{"compound": "gaseous Ni(CO)2(PF3)", "system": "name: dicarbonyl(trifluorophosphine)nickel", "method": "ωB97X-D3(BJ)", "distance from central Ni to ligand C [Å]": 1.807, "interatomic distance d(Ni-P) [Å]": 2.093, "bond angle ∠(C–Ni–C) [°]": 123, "smallest C–Ni–P bond angle [°]": 117, "largest carbon–nickel–phosphorus bond angle [°]": 120}
{"compound": "H-capped Si(111) (one H per first-layer Si) functionalized with 0.9 F per nm² by displacement of H", "system": "recoil ejection of F from the surface, single recoil event of 6.639 eV, outermost F knocked outward at 0° to the surface normal, 1 F-Si bond to the substrate, 1.15 nm² supercell at 0 K", "method": "r²SCAN molecular dynamics", "restoring force on the fluorine atom at t = 6.88 fs [eV/Å]": 3.90, "restoring force on the fluorine atom at t = 15.17 fs [eV/Å]": 2.87, "restoring force on the fluorine atom at t = 24.17 fs [eV/Å]": 2.07, "restoring force on the fluorine atom at t = 36.17 fs [eV/Å]": 0.98, "restoring force on the fluorine atom at t = 51.17 fs [eV/Å]": 0.36}
{"compound": "a free-standing (100) film of 8 cation layers cut from tetragonal (P42/nmc) HfO2", "system": "indexed on a 3.6 × 3.6 × 5.2 Å cell, with 3 × (O replaced by 2 F) on each face per 37 Å² cell", "method": "one-shot HSE06 on r²SCAN+rVV10 orbitals and geometries", "remark": "not checked against measurements; it may have no barrier to the lower form; rough, as the bare film leaves this phase; only metastable", "reaction energy relative to the bare film per O replaced by 2 F, consuming HF and releasing H2O (negative if favorable) [eV]": -1.504}
{"compound": "H interstitial in amorphous In-Ga-Zn-O (In:Ga:Zn = 1:3:6)", "system": "simulation cell of 154 atoms, sample ID 4", "method": "HSE06 (relaxed in HSE06)", "remark": "a learned potential made the glass; the activation energy is too high, to judge by measurements", "long-range Em from the lowest-energy site in the +1 charge state [eV]": 1.15}